DFT results

| formula | space group | case | measured | functional | calculated band gap [eV] |
|---|---|---|---|---|---|
| Sc3GaN4 | I4/mmm | - | - | r2SCANh | 1.59 |
| monoclinic CoPtNi₄ | No. 10 | - | - | DFT-r2SCAN | 0.00 |
| tetragonal FePtNi | No. 107 | - | - | DFT-r2SCAN | 0.00 |
| hexagonal Mn₂Ge | No. 194 | (0001) biaxial strain, ε_∥ = +1%, ε_⊥ = 0 | - | rev-vdW-DF2 | 0.00 |
| hexagonal AgTlTe | No. 187 | - | - | rMS-RPBEl | 0.00 |
| CdZn3Se3Te | Pmm2 | -1.2% uniaxial strain along [010] | - | DFT-r2SCAN | 1.25 |
| SrAg2S2 | I41/amd | - | - | DFT-HSE06 | 3.08 |
| hexagonal NbRh₂ | No. 194 | - | - | DFT-HSE06 | 0.00 |
| monoclinic Sb₂AsSe | No. 12 | - | - | DFT-HSE06 | 0.00 |
| monoclinic Pb₅Te₃SSe | No. 8 | - | - | DFT-PBEsol | 0.46 |
| rhombohedral Na₂CdSnCl₆ | No. 146 | - | - | r2SCANh | 3.78 |
| Rb2ZrClI2Br3 | Fmm2 | - | - | B3PW91 | 3.73 |
| Be2SnGeAs4 | I-4 | +2% biaxial strain in the (001) plane | - | RS-DDH | 1.11 |
| BaBi2Al2O7 | R32 | -1.5% biaxial strain in the (0001) plane | - | TASK | 4.94 |
| 2H-WTe₂ | - | uniaxial [0001] strain of +1.6%, laterally clamped | WTe2 (1T'): band gap 0.06 eV (monolayer, film, epitaxial, approximate, spin-orbit gap, STS and ARPES) | rVV10 | 0.82 |
| rhombohedral MnPd₃ | No. 166 | - | - | DFT-HSE06 | 0.00 |